First-principles data

Task: estimate the PBEsol result for Mg2NF (I41/amd) (at 5 GPa) (remark: without LO-TO splitting).
Answer: highest Γ-point phonon frequency 603 1/cm